| crystal | method | remark | conduction band offset (Ti0.8La0.2O1.9 minus GaN) [eV] |
|---|---|---|---|
| interface between Ti0.8La0.2O1.9 and gallium nitride | r2SCAN with hybrid band edges | a learned potential made the glass; this method failed a lab check: barrier for electrons | 0.957 |